Calculated properties

Ni2 W1 in #71
functional: r²SCAN
lowest optical-branch frequency at the BZ center (negative for an imaginary mode): 141.0 cm⁻¹

NbPt2 in I4/mmm
functional: PET-MAD-S 1.6 (machine-learned potential)
lowest optical-branch frequency at the BZ center (negative for an imaginary mode): 109.4 cm⁻¹

Cu3 Ge1 N1 in #221
functional: GGA-PBEsol
lowest optical-branch frequency at the BZ center (negative for an imaginary mode): -74.45 cm⁻¹

Sc6AlGaN2 in Fm-3m
functional: r²SCAN
lowest optical-branch frequency at the BZ center (negative for an imaginary mode): 106.8 cm⁻¹

Co3 Ge1 In2 in #65
functional: PET-OMat-S (machine-learned potential)
lowest optical-branch frequency at the BZ center (negative for an imaginary mode): 70.51 cm⁻¹

Mo1 Ni1 Ta2 in #123
functional: EAM (force field)
lowest optical-branch frequency at the BZ center (negative for an imaginary mode): 98.60 cm⁻¹

Ga1 La2 Ni1 in #160
functional: GGA-PBEsol
lowest optical-branch frequency at the BZ center (negative for an imaginary mode): 104.3 cm⁻¹

AgTaO3 in C2/m, -0.8% biaxial strain in the (010) plane
functional: r²SCAN
lowest optical-branch frequency at the BZ center (negative for an imaginary mode): 33.42 cm⁻¹
mean high-frequency relative permittivity: 4.714
isotropically averaged refractive index n(λ → ∞): 2.171